Computed values

* monoclinic hafnium dioxide in P2₁/c, Ta–La defect pair (Ta_{Hf}–La_{Hf}), charge +1, spin 1/2, about C1 symmetry, nucleus: Hf with 7 O at 2.02 to 2.23 Å, 3.12 Å from the atom with the most spin: HSE06 (remark: the isotropic part lacks core polarization) smallest-magnitude principal value of the ¹⁷⁷Hf hyperfine tensor -7.29 MHz, ¹⁷⁷Hf principal hyperfine coupling constant (middle by magnitude) -7.43 MHz, largest-magnitude principal value of the ¹⁷⁷Hf hyperfine tensor -8.44 MHz